1. the gas-phase reaction Ni(CH2CHCH2)Cp → NiHCp + CH2CCH2: transition-state theory on ωB97M-V//PBE0-D3(BJ) with Lindemann falloff (remark: this method missed its lab check on main-group rates; the saddle lies below the separated products; unsure, as CCSD(T) disagrees; a bond opens before this saddle, over an unknown barrier; the products need a change of spin) log10 of an upper bound on the rate constant in s⁻¹ (300 °C, in 100 Pa of N2) -1.9
2. gas-phase reaction Rh2Cl2(CO)4 → Rh2Cl2(CO)3 + CO: a collision-limit estimate on ωB97M(2)//PBE0-D3(BJ) with Lindemann falloff (remark: not checked against measurements) log10 of an upper bound on the rate constant in s⁻¹ (300 °C, in 100 Pa of N2) -1.8
3. gas-phase reaction CH3CH2N(CH3)CH3 → N(CH3)2 + C2H5: a collision-limit estimate on ωB97M(2)//PBE0-D3(BJ) with Lindemann falloff (remark: not checked against measurements) log10 of an upper bound on the rate constant in s⁻¹ (300 °C, in 100 Pa of N2) -9.9